Compound & Method & Bond length r(Mo–C) (reactant 1, reacting bond) [Å] & Mayer bond order of the reacting Mo-C bond in the first reactant & Mo Hirshfeld charge (first reactant) [e] & Length of the reacting H–O bond in the second reactant [Å] & H–O Mayer bond order in the second reactant (reacting bond) \\
\hline
the gas-phase protolysis MoCp2Cl2 + CH3OH → Mo(CH3O)CpCl2 + CpH & ωB97X-D3(BJ) & 2.22 & 2.61 & 0.50 & 0.96 & 0.98 \\
gas-phase protolysis MoHCp(CO)3 + HCOOH → MoH(HCOO)(CO)3 + CpH & ωB97X-D3(BJ) & 2.31 & 1.96 & 0.30 & 0.97 & 0.95 \\